Simulation summary

* low-density a-InGaZnO4 (ρ = 4.75 g/cm³), O atom (bonded to 2 Ga and 1 Zn; 2.79 Å from the defect) at an O vacancy holding one H (charge +1; as H on metal; the missing O was bonded to 2 In and 1 Ga; nearest metals Ga at 1.7 Å, In at 2.0 Å, In at 2.4 Å, Ga at 3.3 Å and Zn at 3.8 Å): DFT (r2SCAN) (remark: not checked against measurements; a learned potential made the glass; without the cell's charged background, about 0.2 eV higher per unit of positive charge; with the core hole its sign may differ) ΔEB(O 1s, initial state) with respect to the pristine-film O average 0.37 eV, defect-induced initial-state shift in the O 1s binding energy of the same atom 0.15 eV